We ran r2SCAN+rVV10 on a 2-atom Pd cluster on Si(111), with one H on each top Si atom (lowest form found, including any reaction with the surface) (remark: this method missed its lab check; it reacts with the surface, and a lower structure may well be missing; this method wrongly makes the bulk metal magnetic) and found that its formation energy per atom with respect to bulk metal is 0.84 eV.